Ta7Mo [R-3m], uniaxial strain ε = +1.2% along [1-100]; EAM (force field); strain energy per atom: 1.612 meV per atom; uniaxial stress (tension positive): 2.426 GPa
UMn2Ge2 [I4/mmm], +3.6% biaxial strain in the (001) plane; r²SCAN (remark: doubtful); strain energy per atom: 21.49 meV per atom; mean in-plane stress σ∥ (positive = tensile): 4.868 GPa
Zr27O49 [P3m1], +1.6% biaxial strain in the (11-20) plane, other dimensions held; GGA-PBEsol; strain energy per atom: 9.116 meV per atom; mean in-plane stress σ∥ (positive = tensile): 7.629 GPa
Sr3Hg2P4 [C2/m], +3% biaxial strain parallel to (010), zero out-of-plane strain; r²SCAN; strain energy per atom: 15.53 meV per atom; mean in-plane stress σ∥ (positive = tensile): 3.200 GPa